Calculated properties

Zn$_{6}$HfSc$_{2}$ (10$\bar{1}$0) (P6/mmm), 12.9 Å film by optB88-vdW → mean density of states in a window of roughly ±0.2 eV centred on E$_{F}$ 0.897 states/eV per atom
Sc5GeSe2S3 (C2/m) by PET-OMAD-S (machine-learned potential) → volume 20.0 A^3/atom
La6OsI10 (P-1), neutral osmium-on-iodine antisite defect (site 4 of 5), 34-atom host supercell by N12-SX → theoretical largest eigenvalue gap in the neighborhood of the Fermi level 0.827 eV, theoretical HOMO-LUMO energy gap ΔE$_{HL}$ 0.827 eV, total spin moment per cell 1 μB, maximum atom-resolved spin moment 0.111 μB
W2S3Se (Pc), neutral W interstitial, 48-atom cell, from the pure elements by HSE06+D3(BJ) (remark: doubtful: it includes the strain energy of another functional's geometry) → defect formation enthalpy ΔH$_{f}$ 5.13 eV
Ta$_{7}$Se$_{12}$ (C2/m), bromine at the selenium position (Br$_{\mathrm{Se}}$) (site 2 of 4), 1 in 24 by rVV10 → substitutional energy 0.49 eV
In4Ga3AlSb8 (Pm), neutral In-on-Ga antisite (site 2 of 3), 32-atom cell, from the pure elements by DFT (r2SCAN) → defect formation enthalpy ΔH$_{f}$ 0.00 eV
TaHfTiSe$_{6}$ (P3m1), neutral hydrogen at an interstitial site (H$_{\mathrm{i}}$), 36-atom cell, from the pure elements by HSE06+D3(BJ) (remark: doubtful: it includes the strain energy of another functional's geometry) → defect formation enthalpy ΔH$_{f}$ 0.77 eV
Pt2PdNi3 (P3m1) by WC (remark: doubtful: it includes the strain energy of another functional's geometry) → formation enthalpy 0.04 eV per atom
In$_{8}$Co (P31m), magnesium at the indium position (Mg$_{\mathrm{In}}$) (next to 9 In), 1 in 24 by DFT (PBEsol) → mean density of states in a window of roughly ±0.4 eV centred on E$_{F}$ 0.515 states/eV per atom
GaIr$_{2}$YSi (P4/nmm) by DFT (r2SCAN) → unit cell dimension a 4.086 Å, c-axis length 10.25 Å
Ti$_{2}$HfC (Cmmm) by hybrid DFT (HSE06) → theoretical bandgap 0.00 eV
rock-salt lanthanum monosulfide by r2SCAN+SOC → mean density of states in a window of roughly ±0.4 eV centred on E$_{F}$ 0.544 states/eV per atom
Sn$_{6}$Cu$_{4}$AuCo (100) (C2/m), 12.5 Å film by SevenNet-0 (machine-learned potential) → surface formation energy 0.76 J m⁻²
Al$_{4}$PtSi (P4/mmm), neutral missing platinum atom (V$_{\mathrm{Pt}}$), 24-atom cell by optB88-vdW → mean density of states in a window of roughly ±0.4 eV centred on E$_{F}$ 0.355 states/eV per atom
Ti$_{5}$GeSb$_{2}$ (101) (I4/mcm), 11.5 Å film by DFT (LDA) → E$_{vac}$ − E$_{F}$ 4.01 eV
GeTe, Se substituting for Te in a sheet, 6.25% Se by hybrid DFT (HSE06) → theoretical largest eigenvalue gap in the neighborhood of the Fermi level 2.414 eV, theoretical HOMO-LUMO energy gap ΔE$_{HL}$ 2.414 eV
ordered Hf$_{0.5}$Ti$_{1.5}$Al (P$\bar{3}$m1), vanadium at the hafnium position, 1 in 6 by DFT (PBEsol) → mean density of states in a window of roughly ±0.4 eV centred on E$_{F}$ 1.000 states/eV per atom
palladium(II) selenide (P4$_{2}$/m) by r2SCAN+SOC → mean density of states in a window of roughly ±0.4 eV centred on E$_{F}$ 0.347 states/eV per atom
M-dysprosium niobate (010), 5.5 Å film by DFT (r2SCAN) → conduction band minimum below the vacuum level 5.46 eV
GeSSe (P2$_{1}$/c) by PET-OMat-S+D3(BJ) (machine-learned potential) → formation enthalpy -0.33 eV per atom
Cu$_{2}$PrSi$_{2}$ (100) (I4/mmm), 6.0 Å film by DFT (PBEsol) → mean density of states in a window of roughly ±0.2 eV centred on E$_{F}$ 1.585 states/eV per atom, spin polarisation of the electronic states near the Fermi level 75.64 %, maximum atom-resolved spin moment 2.138 μB
Al$_{2}$GeO$_{5}$ (Cmcm) by DFT (PBEsol) → volume 10.0 A^3/atom
Zn$_{3}$LaSi (I4mm), neutral lanthanum-on-zinc antisite (La$_{\mathrm{Zn}}$) (4-fold site), 25-atom cell by hybrid DFT (HSE06) → mean density of states in a window of roughly ±0.4 eV centred on E$_{F}$ 0.257 states/eV per atom
Si$_{2}$CN$_{4}$ (Pc), nickel at the silicon position (Ni$_{\mathrm{Si}}$), 1 in 8 by WC (remark: doubtful: it includes the strain energy of another functional's geometry) → substitutional energy 6.71 eV
SrCaO6 (C2) by MACE-MPA-0 (machine-learned potential) → volume 13.7 A^3/atom
GaInNAs (010) (Cm), 3.7 Å film by DFT (r2SCAN) → surface formation energy 0.25 J m⁻²
CoSeBr (Pmmn), two-dimensional crystal, 1 layer by hybrid DFT (HSE06) → maximum atom-resolved spin moment 0.008 μB
PbLaO$_{2}$Cl (001) (P2$_{1}$/m), 15.8 Å film by DFT (r2SCAN) → surface formation energy 0.42 J m⁻²
TaZr$_{3}$S$_{8}$ (R$\bar{3}$m), two-dimensional crystal, 2 layers by HSE06+D3(BJ) → theoretical bandgap 0.00 eV
Cu$_{2}$BaSi (10$\bar{1}$0) (P6$_{3}$/mmc), 3.6 Å film by r2SCAN+SOC → surface formation energy 1.15 J m⁻²
GaPdBa (110) (P2$_{1}$3), 9.6 Å film by SevenNet-0 (machine-learned potential) → surface formation energy 0.40 J m⁻²
Cu$_{5}$Pt$_{7}$ (C2), nickel at the platinum position (Ni$_{\mathrm{Pt}}$) (site 3 of 5), 1 in 21 by hybrid DFT (HSE06) → mean density of states in a window of roughly ±0.4 eV centred on E$_{F}$ 0.587 states/eV per atom